Computed values

## cubic Li (space group Im-3m), under uniaxial strain of +2.4% in the [001] direction, other dimensions fixed
PET-OMAD-S (machine-learned potential) results
ΔE vs. the undeformed cell: 0.487 meV atom⁻¹
axial stress under uniaxial loading (tensile positive): 0.305 GPa

## WC-type NbN (space group P-6m2), -3% uniaxial strain along [11-20]
HSE06 results
ΔE vs. the undeformed cell: 18.51 meV atom⁻¹
axial stress under uniaxial loading (tensile positive): -19.26 GPa

## tetragonal Cu3AgCl4 (space group I-42m), -1.6% (001) biaxial strain
LDA results
ΔE vs. the undeformed cell: 0.774 meV atom⁻¹
average in-plane stress (tensile positive): -0.381 GPa

## orthorhombic ZnTiO3 (space group Cmc2_1), uniaxially strained by +1.5% along [010]
r2SCAN results
ΔE vs. the undeformed cell: 1.190 meV atom⁻¹
axial stress under uniaxial loading (tensile positive): 2.422 GPa